Computed values

one Nb atom on free-standing monolayer 1H-WS2 with O in place of one S of the upper face; HSE06+rVV10 on r²SCAN+rVV10 geometries (remark: not checked against measurements; a trap on the path costs more to leave; from below, a trap on the path costs more to leave; assumes that the spin changes freely); E_b(top→bottom) through the sheet, referenced to the landing site 2.97 eV; bottom-to-top penetration barrier (E_b) from the as-landed adsorbed state 2.41 eV
one Zr atom on free-standing monolayer 1H-MoTe2 with two Te vacancies, one in each face and as close as they can be; HSE06+rVV10 on r²SCAN+rVV10 geometries (remark: not checked against measurements; a trap on the path costs more to leave; leaving the opening costs more); penetration barrier through the sheet from the landing site 0.83 eV
one S atom on free-standing monolayer 1H-WSe2 with two Se vacancies, one in each face and as close as they can be; HSE06-D3(BJ) on r²SCAN+rVV10 geometries (remark: r2SCAN+rVV10 missed the one such barrier measured; bonds of the sheet break open; only between two bound sites, not for getting free; assumes that the spin changes freely; leaving the opening costs more; partly strain, at r2SCAN+rVV10's lattice constant); penetration barrier through the sheet from the landing site 1.98 eV
single Sr atom on free-standing graphene with a six-atom vacancy (one ring removed) whose 6 edge atoms are each terminated by one F; HSE06+rVV10 on r²SCAN+rVV10 geometries (remark: not checked against measurements; a trap on the path costs more to leave; leaving the opening costs more); penetration barrier through the sheet from the landing site 0.31 eV
one Ta atom on free-standing monolayer 1H-MoS2 with two S vacancies, one in each face and as close as they can be, at 6% biaxial tension; r²SCAN+rVV10 (remark: not checked against measurements; leaving the opening costs more); penetration barrier through the sheet from the landing site 1.31 eV
single Ca atom on free-standing ML 1T-PtS2 with a top-bottom S vacancy pair at the shortest possible separation; HSE06+rVV10 on r²SCAN+rVV10 geometries (remark: not checked against measurements; the empty opening is metastable); penetration barrier through the sheet from the landing site 2.41 eV
single F atom on free-standing graphene with a divacancy whose 4 edge carbons are substituted by N; HSE06-D3(BJ) on r²SCAN+rVV10 geometries (remark: r2SCAN+rVV10 missed the one such barrier measured; the atom probably desorbs more easily than it passes; partly strain, at r2SCAN+rVV10's lattice constant); penetration barrier through the sheet from the landing site 2.02 eV
single Mo atom on suspended single-layer 1H-MoTe2 with one V_Te in the top face; r²SCAN+rVV10 (remark: not checked against measurements; assumes that the spin changes freely; leaving the opening costs more); E_b(top→bottom) through the sheet, referenced to the landing site 2.28 eV; bottom-to-top penetration barrier (E_b) from the as-landed adsorbed state 2.28 eV
one N atom on free-standing graphene with a 21.8° tilt boundary of pentagons and heptagons; rev-vdW-DF2 on r²SCAN+rVV10 geometries (remark: r2SCAN+rVV10 missed the one such barrier measured; bonds of the sheet break open; only between two bound sites, not for getting free; leaving the opening costs more; partly strain, at r2SCAN+rVV10's lattice constant); penetration barrier through the sheet from the landing site 1.07 eV
one Hf atom on a free-standing 1H-MoTe2 monolayer with a top-bottom Te vacancy pair at the closest possible separation; rev-vdW-DF2 on r²SCAN+rVV10 geometries (remark: not checked against measurements; the saddle is unconfirmed; a trap on the path costs more to leave; leaving the opening costs more); penetration barrier through the sheet from the landing site 0.86 eV
single Sr atom on free-standing ML 1H-MoS2 with a pair of nearest-neighbour vacant S columns; RPBE on r²SCAN+rVV10 geometries (remark: not checked against measurements; assumes that the spin changes freely); penetration barrier through the sheet from the landing site 5.10 eV
one Se atom + pristine 1L-MoS2 (1H phase, no substrate); HSE06-D3(BJ) on r²SCAN+rVV10 geometries (remark: r2SCAN+rVV10 missed the one such barrier measured; bonds of the sheet break open; the guest pulls one of the sheet's atoms from its place; the atom probably desorbs more easily than it passes; partly strain, at r2SCAN+rVV10's lattice constant); penetration barrier through the sheet from the landing site 6.87 eV